formula & symmetry & method & diffusion Monte Carlo correction to the cohesive energy [eV atom⁻¹] \\
\hline
Ba2P2TeO9 & P-1 & diffusion Monte Carlo on cohesion (with LDA's fixed nodes, against r2SCAN+rVV10) & -0.26 \\
MgSiF$_6$ & R$\bar{3}$ & diffusion Monte Carlo on cohesion (with LDA's fixed nodes, against r2SCAN) & 0.04 \\
PN$_2$H & P2$_1$2$_1$2$_1$ & diffusion Monte Carlo on cohesion (with LDA's fixed nodes, against r2SCAN) & 0.02 \\
Sc2OSe2 & Pnma & diffusion Monte Carlo on cohesion (with LDA's fixed nodes, against r2SCAN) & -0.12 \\
antifluorite K$_2$S & - & diffusion Monte Carlo on cohesion (with LDA's fixed nodes, against r2SCAN+rVV10) & -0.05 \\
rock-salt BaSe & Fm-3m & diffusion Monte Carlo on cohesion (with LDA's fixed nodes, against r2SCAN+rVV10) & -0.21 \\
As$_2$Se$_5$ & Fdd2 & diffusion Monte Carlo on cohesion (with LDA's fixed nodes, against r2SCAN+rVV10) & -0.18 \\
BaSr$_5$O$_6$ & C2/m & diffusion Monte Carlo on cohesion (with LDA's fixed nodes, against r2SCAN) & -0.07 \\